{"formula": "dissociation of adsorbed Nb(CH3)3Cl2 into adsorbed Nb(CH3)3Cl and adsorbed Cl on the Si-terminated (10-12) surface of NbSi2 precovered with 7.8 Cl per nm²", "case": "slab cell with a surface area of 1.53 nm²", "xc": "r2SCAN+rVV10//rev-vdW-DF2", "remark": "the same calculation in rev-vdW-DF2 missed its lab check on clean surfaces' barriers; the layer has a lower arrangement that the search missed; the surface itself rearranges; the layer rearranges into a higher form than its reference, and a lower one may exist; it binds differently on the clean surface", "energy of the transition state less that on the clean surface, both relative to the gas [eV]": 4.66}
{"formula": "amorphous 1:3:6 indium-gallium-zinc oxide", "case": "Zn atom (bonded to 4 O; 3.15 Å from the defect) at an O vacancy (charge 0; the missing O was bonded to 4 Zn; nearest metals Zn at 1.6 Å, Zn at 1.8 Å, Zn at 1.8 Å, Zn at 2.9 Å and Zn at 3.1 Å)", "xc": "DFT-r2SCAN", "remark": "such values missed their lab check; a learned potential made the glass", "quadrupole coupling C_Q of ⁶⁷Zn [MHz]": 18.3, "field-gradient asymmetry η": 0.23}
{"formula": "ordered GeSe0.25S0.75", "sg": "P-1", "case": "Hf(Ge) defect, alloy with ordered site occupancy, 2i crystallographic site with 3 adjacent sulfur atoms, 2.44 Å away on average", "xc": "r2SCAN+rVV10 with HSE06 band edges", "remark": "spin-orbit coupling matters here, and is left out; less sure for a partly filled d or f shell", "transition level above valence band (+2/+1) [eV]": 0.83, "transition level below conduction band (+2/+1) [eV]": 0.79, "transition level above valence band (+1/0) [eV]": 1.47, "transition level below conduction band (+1/0) [eV]": 0.14}
{"formula": "thermal ALD of NiSi on Ni/Si-terminated NiSi(111) using Ni(CO)4 and then SiH2I2", "case": "doses: 10 Pa for 2 s then 100 Pa for 10 s, with 5 s purges", "xc": "a mean-field microkinetic model on r2SCAN+rVV10//rev-vdW-DF2 (worse than guessing on published processes)", "remark": "this model missed its lab check; growth from the precursor alone may be false; the model has no sink for the precursor's carbon, so any that stays limits growth; no sign that the precursor is stable; some by-products' volatility is assumed; a dose's limit may be the assumed depth at some temperatures; near this end, the deposit may be partly another silicide or the metal", "highest temperature of the ALD window (scanned from 50 to 400 °C) [°C]": 350}
{"formula": "interstitial-type Zn defect near the boundary of non-crystalline HfO2 on non-crystalline In3GaZn2O8", "case": "2.7 Å into the amorphous In3GaZn2O8 from interface 2, bonded to 4 O at charge +2", "xc": "DFT-HSE06", "remark": "one site in one model; the defect moves or rebonds away from this site", "net spin moment (charge state +2) [μB]": 0.00, "length of the Zn atom's shortest bond, to O (charge state +2) [Å]": 1.916, "intrinsic atomic orbital (IAO) charge of the Zn atom (charge state +2) [e]": 1.50}
{"formula": "TaI5 adsorbed on I-precovered (6.5 nm⁻²) Si-terminated TaSi2(10-12)", "case": "slab cell with a surface area of 1.53 nm²", "xc": "RPBE//rev-vdW-DF2", "remark": "the same calculation in rev-vdW-DF2 missed its lab check on clean surfaces; the surface itself rearranges; an adsorbed state may be short-lived; it may split as it lands; the search may have missed a lower arrangement of the layer", "adsorption energy (negative if bound) [eV]": 0.45}
{"formula": "the reactant complex of the gas-phase protolysis RuF5 + HN(CH3)2 → Ru(N(CH3)2)F4 + HF", "case": "quartet", "xc": "PW6B95-D3(BJ)//ωB97X-D3(BJ)", "remark": "not checked against measurements", "enthalpy at 298 K relative to the separated reactants [kJ/mol]": -240.6}
{"formula": "the reaction SiF2N(CH3)2* → SiFN(CH3)2* + F* on Mo/Si-terminated tetragonal MoSi2(110)", "xc": "r2SCAN+rVV10//rev-vdW-DF2", "remark": "the same calculation in rev-vdW-DF2 missed its lab check", "activation barrier from the adsorbed reactant [eV]": 1.24}
{"formula": "otherwise bare GaSb(110)", "case": "reaction H2(g) + CH3* → H* + CH4(g) (exchange with a surface group; the molecule's H atom bonds to the surface group's C atom, and the rest of the molecule stays on the surface) at a surface Ga atom, H on an adjacent Sb, 1.58 nm² surface cell", "xc": "transition-state theory on rev-vdW-DF2//r2SCAN+rVV10", "remark": "not checked against measurements", "log10 of the rate of crossing the barrier in s⁻¹ (from the gas at 1 Torr, per free site, 400 °C)": -7.0, "log10 of the rate of crossing the barrier in s⁻¹ (from the gas at 1 Torr, per free site, 550 °C)": -5.1, "log10 of the rate of crossing the barrier in s⁻¹ (from the gas at 1 Torr, per free site, 700 °C)": -3.8}
{"formula": "decomposition of AlH(CH3)2* to AlH(CH3)* + CH3* on PF3-covered Al/Ir-terminated IrAl(110) at 2.9 PF3/nm²", "case": "slab cell with a surface area of 1.02 nm²", "xc": "harmonic transition-state theory on RPBE//rev-vdW-DF2", "remark": "a bond is so stretched that an adsorbate may be little more than its pieces; the layer rearranges into a higher form than its reference, and a lower one may exist", "log10 of the forward rate constant in s⁻¹ (200 °C)": 7.0, "log10 of the forward rate constant in s⁻¹ (300 °C)": 8.0, "log10 of the forward rate constant in s⁻¹ (400 °C)": 8.7, "log10 of the backward rate constant in s⁻¹ (300 °C, per site at unit coverages)": 3.4}
{"formula": "N dangling bond (two Si back-bonds) carrying added F in the interface region of Si3N4 on polar Al0.25Ga0.75N", "case": "4.6 Å into amorphous Si3N4 from interface 2 (N face, (000-1), of Al0.25Ga0.75N)", "xc": "DFT-HSE06", "remark": "one site in one model; the defect moves or rebonds away from this site", "net spin moment (charge state +1) [μB]": 1, "length of the F atom's shortest bond, to N (charge state +1) [Å]": 1.441, "intrinsic atomic orbital (IAO) charge of the F atom (charge state +1) [e]": -0.24, "largest Hirshfeld spin of one atom, on N (charge state +1) [μB]": 0.65}
{"formula": "Ni substituting for Rh at the Σ5 (310)[001] symmetric tilt grain boundary in CsCl-type RhAl", "case": "substituting on the most compressed Rh site, one solute atom per 0.84 nm²", "xc": "DFT-r2SCAN", "remark": "not checked against measurements", "segregation energy from a substitutional site in bulk RhAl (negative if bound) [eV]": -0.13}